compound & case & theory & remark & result \\
\hline
ZnO (P63mc) with Mn on 6.25% of the Zn sites (2.6×10²¹ cm⁻³) & periodic array of neutral dopants, at the undoped r2SCAN lattice, no spin-orbit coupling & r2SCAN meta-GGA & not checked against measurements; the valence band edge is ill-defined & theoretical mean position of the lowest impurity band in the majority spin channel within the gap above E_VBM 0.12 eV; theoretical bottom of the lowest in-gap impurity band (majority spin) above the VBM 0.04 eV; theoretical upper edge of the lowest majority-spin in-gap impurity band above the VBM 0.18 eV; electron occupancy of the lowest spin-up (majority) impurity band in the gap 100 %; Mn character of the lowest majority spin in-gap impurity band 68 %; fraction on the neighbours of Mn of the lowest majority-spin impurity band in the gap 18 % \\
β-Ga2O3 (C2/m) with Re on 4.17% of the Ga sites (1.6×10²¹ cm⁻³) & periodic array of neutral dopants, site beside 6 O, at the undoped r2SCAN lattice, site symmetry m, no spin-orbit coupling & HSE06 on r2SCAN geometries & not checked against measurements & theoretical mean position of the lowest impurity band in the majority spin channel within the gap above E_VBM 2.89 eV; theoretical bottom of the lowest in-gap impurity band (majority spin) above the VBM 2.76 eV; theoretical upper edge of the lowest majority-spin in-gap impurity band above the VBM 2.98 eV; electron occupancy of the lowest spin-up (majority) impurity band in the gap 100 %; Re character of the lowest majority spin in-gap impurity band 76 %; fraction on the neighbours of Re of the lowest majority-spin impurity band in the gap 16 % \\
HfS₂ (P-3m1) with 11.1% of the Hf sites occupied by Nb (1.7×10²¹ cm⁻³) & layered bulk, neutral dopants in a periodic supercell, undoped r2SCAN+rVV10 lattice parameters, without SOC & LAK on r2SCAN+rVV10 geometries & not checked against measurements; its carriers are neither clearly free nor bound & theoretical mean position of the lowest impurity band in the majority spin channel within the gap above E_VBM 1.06 eV; theoretical bottom of the lowest in-gap impurity band (majority spin) above the VBM 0.87 eV; theoretical upper edge of the lowest majority-spin in-gap impurity band above the VBM 1.30 eV; electron occupancy of the lowest spin-up (majority) impurity band in the gap 50 %; Nb character of the lowest majority spin in-gap impurity band 63 %; fraction on the neighbours of Nb of the lowest majority-spin impurity band in the gap 17 % \\
MgZnO2 (Pmc21) with Sb on 12.5% of the Mg sites (2.6×10²¹ cm⁻³) & ordered alloy, periodic array of neutral dopants, at the undoped r2SCAN lattice, site symmetry m, no spin-orbit coupling & HSE06 on r2SCAN geometries & not checked against measurements; the host is distorted throughout the cell; another form is close in energy, and other methods may prefer it & theoretical mean position of the lowest impurity band in the majority spin channel within the gap above E_VBM 0.77 eV; theoretical bottom of the lowest in-gap impurity band (majority spin) above the VBM 0.49 eV; theoretical upper edge of the lowest majority-spin in-gap impurity band above the VBM 0.84 eV; electron occupancy of the lowest spin-up (majority) impurity band in the gap 100 %; Sb character of the lowest majority spin in-gap impurity band 24 %; fraction on the neighbours of Sb of the lowest majority-spin impurity band in the gap 58 % \\
rutile-phase GeO₂ (space group P42/mnm) with 4.17% of the Ge atoms replaced by Mo (1.5×10²¹ cm⁻³) & neutral dopants arranged periodically, fixed undoped r2SCAN cell, without spin-orbit interaction & TASK on r2SCAN geometries & not checked against measurements & theoretical mean position of the lowest impurity band in the majority spin channel within the gap above E_VBM 1.23 eV; theoretical bottom of the lowest in-gap impurity band (majority spin) above the VBM 1.22 eV; theoretical upper edge of the lowest majority-spin in-gap impurity band above the VBM 1.23 eV; electron occupancy of the lowest spin-up (majority) impurity band in the gap 100 %; Mo character of the lowest majority spin in-gap impurity band 80 %; fraction on the neighbours of Mo of the lowest majority-spin impurity band in the gap 7 % \\